Calculated properties

Formula  System  Functional  Ligand carboxyl O–Ba Wiberg bond order  Ba–hydroxido Wiberg BO  Wiberg bond index (WBI) of the Ba–water bond
aqueous [Ba(C3H2O4)(OH)(H2O)5]⁻  distorted capped trigonal prismatic, singlet, ligand bound by 1 carboxyl O; ligand, in any protonation state: malonate  ωB97M-V/SMD//B3LYP-D4 with no outer waters  0.05  0.07  0.04